DFT results

Formula & Space group & Method & Remark & Result \\
\hline
Gd$_8$Fe$_8$Br$_3$ & No. 156 & r2SCAN+rVV10 & the magnetic order is undecided & maximum atomic magnetic moment μ$_{max}$ 7.30 μ_B; saturation magnetisation μ_0M_s 0.00 T; spin polarization ratio at the Fermi energy (absolute value) 0.0 %; energy advantage of parallel spin alignment over the best alternative arrangement -108 meV per magnetic atom \\
perovskite MnVO$_3$ & - & DFT (r2SCAN) & - & maximum atomic magnetic moment μ$_{max}$ 3.90 μ_B; saturation magnetisation μ_0M_s 0.00 T; energy advantage of parallel spin alignment over the best alternative arrangement -1 meV per magnetic atom \\
CaCo4O5 & P21 & r2SCAN+U & - & maximum atomic magnetic moment μ$_{max}$ 2.46 μ_B; saturation magnetisation μ_0M_s 0.00 T; energy advantage of parallel spin alignment over the best alternative arrangement -44 meV per magnetic atom \\
UAsP & No. 129 & DFT (r2SCAN) & - & maximum atomic magnetic moment μ$_{max}$ 1.71 μ_B; saturation magnetisation μ_0M_s 0.00 T; spin polarization ratio at the Fermi energy (absolute value) 0.0 %; energy advantage of parallel spin alignment over the best alternative arrangement -39.4 meV per magnetic atom \\
Gd$_2$Bi & No. 139 & DFT (r2SCAN) & - & maximum atomic magnetic moment μ$_{max}$ 7.68 μ_B; saturation magnetisation μ_0M_s 2.04 T; spin polarization ratio at the Fermi energy (absolute value) 23 %; energy advantage of parallel spin alignment over the best alternative arrangement 68 meV per magnetic atom \\
spodiosite-type Ca$_2$CrO$_4$Cl & - & r2SCAN+U & the magnetic order is undecided & maximum atomic magnetic moment μ$_{max}$ 0.76 μ_B; saturation magnetisation μ_0M_s 0.10 T; energy advantage of parallel spin alignment over the best alternative arrangement 0.0 meV per magnetic atom \\
Mn$_3$Pt$_5$Zn$_2$ & No. 83 & DFT (r2SCAN) & - & maximum atomic magnetic moment μ$_{max}$ 4.03 μ_B; saturation magnetisation μ_0M_s 0.00 T; spin polarization ratio at the Fermi energy (absolute value) 0.0 %; energy advantage of parallel spin alignment over the best alternative arrangement -142 meV per magnetic atom \\
MnCo$_2$Ru & No. 216 & DFT (r2SCAN) & - & maximum atomic magnetic moment μ$_{max}$ 3.47 μ_B; saturation magnetisation μ_0M_s 2.03 T; spin polarization ratio at the Fermi energy (absolute value) 18 %; energy advantage of parallel spin alignment over the best alternative arrangement 40 meV per magnetic atom \\
Gd$_3$CNH$_2$ & No. 164 & r2SCAN+rVV10 & - & maximum atomic magnetic moment μ$_{max}$ 6.94 μ_B; saturation magnetisation μ_0M_s 2.35 T; spin polarization ratio at the Fermi energy (absolute value) 100 %; energy advantage of parallel spin alignment over the best alternative arrangement 1 meV per magnetic atom \\
Li$_5$Ni$_3$O$_8$ & No. 8 & r2SCANh & - & maximum atomic magnetic moment μ$_{max}$ 1.56 μ_B; saturation magnetisation μ_0M_s 0.00 T; energy advantage of parallel spin alignment over the best alternative arrangement -32 meV per magnetic atom \\
LiMn2VO6 & R3 & r2SCAN+rVV10 & the magnetic order is undecided & maximum atomic magnetic moment μ$_{max}$ 3.65 μ_B; saturation magnetisation μ_0M_s 0.25 T; energy advantage of parallel spin alignment over the best alternative arrangement -20 meV per magnetic atom \\
MnF$_4$ (manganese tetrafluoride) & No. 33 & r2SCAN+U & - & maximum atomic magnetic moment μ$_{max}$ 2.38 μ_B; saturation magnetisation μ_0M_s 0.62 T; energy advantage of parallel spin alignment over the best alternative arrangement 1 meV per magnetic atom \\
Ba2NiRuO6 & Fm-3m & r2SCAN+U & - & maximum atomic magnetic moment μ$_{max}$ 1.73 μ_B; saturation magnetisation μ_0M_s 0.36 T; spin polarization ratio at the Fermi energy (absolute value) 100 %; energy advantage of parallel spin alignment over the best alternative arrangement 16 meV per magnetic atom \\
CoVO(PO4) & C2/c & r2SCAN+U & - & maximum atomic magnetic moment μ$_{max}$ 2.64 μ_B; saturation magnetisation μ_0M_s 0.66 T; energy advantage of parallel spin alignment over the best alternative arrangement 6 meV per magnetic atom \\
NH$_4$FeCl$_4$ & No. 88 & r2SCAN+rVV10 & - & maximum atomic magnetic moment μ$_{max}$ 3.80 μ_B; saturation magnetisation μ_0M_s 0.00 T; energy advantage of parallel spin alignment over the best alternative arrangement -2 meV per magnetic atom \\
KZnIr2O6 & P-31m & DFT (r2SCAN) & - & maximum atomic magnetic moment μ$_{max}$ 0.66 μ_B; saturation magnetisation μ_0M_s 0.23 T; spin polarization ratio at the Fermi energy (absolute value) 100 %; energy advantage of parallel spin alignment over the best alternative arrangement 0.0 meV per magnetic atom \\
MgNiMnF6 & Cm & DFT-PBE & - & maximum atomic magnetic moment μ$_{max}$ 4.15 μ_B; saturation magnetisation μ_0M_s 0.53 T; energy advantage of parallel spin alignment over the best alternative arrangement -44 meV per magnetic atom \\
KIrCl$_2$F$_4$ & No. 15 & DFT (r2SCAN) & - & maximum atomic magnetic moment μ$_{max}$ 0.81 μ_B; saturation magnetisation μ_0M_s 0.00 T; energy advantage of parallel spin alignment over the best alternative arrangement -9 meV per magnetic atom \\
U$_2$RhC$_2$ & No. 139 & DFT-PBE & - & maximum atomic magnetic moment μ$_{max}$ 0.84 μ_B; saturation magnetisation μ_0M_s 0.33 T; spin polarization ratio at the Fermi energy (absolute value) 62 %; energy advantage of parallel spin alignment over the best alternative arrangement 2 meV per magnetic atom \\
Mn$_3$NTe & No. 221 & DFT (r2SCAN) & - & maximum atomic magnetic moment μ$_{max}$ 3.73 μ_B; saturation magnetisation μ_0M_s 0.00 T; spin polarization ratio at the Fermi energy (absolute value) 0.0 %; energy advantage of parallel spin alignment over the best alternative arrangement -281 meV per magnetic atom \\
Ce$_2$OBr & No. 119 & r2SCAN+rVV10 & - & maximum atomic magnetic moment μ$_{max}$ 1.07 μ_B; saturation magnetisation μ_0M_s 0.00 T; energy advantage of parallel spin alignment over the best alternative arrangement -14 meV per magnetic atom \\
V$_5$F$_{12}$ & No. 149 & r2SCAN+U & - & maximum atomic magnetic moment μ$_{max}$ 2.23 μ_B; saturation magnetisation μ_0M_s 0.40 T; spin polarization ratio at the Fermi energy (absolute value) 100 %; energy advantage of parallel spin alignment over the best alternative arrangement -35.7 meV per magnetic atom \\
Co$_3$Se$_4$O$_{10}$Cl$_2$ & No. 12 & r2SCAN+rVV10 & - & maximum atomic magnetic moment μ$_{max}$ 2.54 μ_B; saturation magnetisation μ_0M_s 0.13 T; energy advantage of parallel spin alignment over the best alternative arrangement -5 meV per magnetic atom \\
Ba4CrO5 & Cmcm & r2SCAN+U & - & maximum atomic magnetic moment μ$_{max}$ 2.86 μ_B; saturation magnetisation μ_0M_s 0.00 T; energy advantage of parallel spin alignment over the best alternative arrangement -128 meV per magnetic atom \\